crystal	space group	system	method	filled surface states above valence top [eV]	tensile surface stress averaged over directions [N/m]
CuGd2O4	Cmce, No. 64	(111) surface, terminated by a half-occupied layer of O over 2 Gd	r2SCAN	0.41	0.8